First-principles data

* polar o-Hf0.5Zr0.5O2 with 6.25% of the cations replaced by Lu and 1.56% of the O sites left vacant as compensation, film orientation (001), biaxial strain 0%, alloy model: one Hf15Zr15Lu2O63 SQS, domain state: single, tensor axes: 1 = long axis, 3 = P direction from the fluorite reference: r2SCAN+rVV10 piezoelectric tensor component e33 at fixed internal coordinates 0.60 C/m², internal-strain contribution to the piezoelectric constant e33 -1.94 C/m², clamped-ion component C33 of the elastic tensor 432 GPa
* Y-substituted wurtzite Zn0.67Mg0.33O (cation-site fraction 8.33%) with compensating cation vacancies (cation-site fraction 4.17%), single-domain, fully relaxed Zn26Mg16Y4O48 supercell, one special quasi-random structure: r2SCAN+rVV10 piezoelectric tensor component e33 at fixed internal coordinates -0.43 C/m², internal-strain contribution to the piezoelectric constant e33 2.05 C/m², clamped-ion component C33 of the elastic tensor 282 GPa
* polar o-ZrO2 with 6.25% of the cations replaced by Al and 1.56% of the O sites left vacant as compensation, film orientation (001), biaxial strain 0%, alloy model: one Zr30Al2O63 SQS, domain state: single, tensor axes: 1 = long axis, 3 = P direction from the fluorite reference: r2SCAN+rVV10 piezoelectric tensor component e33 at fixed internal coordinates 0.56 C/m², internal-strain contribution to the piezoelectric constant e33 -1.90 C/m², clamped-ion component C33 of the elastic tensor 437 GPa
* polar o-ZrO2 with 6.25% of the cations replaced by Er and 1.56% of the O sites left vacant as compensation, film orientation (001), biaxial strain -2%, alloy model: one Zr30Er2O63 SQS, domain state: single, tensor axes: 1 = long axis, 3 = P direction from the fluorite reference: r2SCAN+rVV10 (remark: functionals disagree widely) piezoelectric tensor component e33 at fixed internal coordinates 0.65 C/m², internal-strain contribution to the piezoelectric constant e33 -1.57 C/m²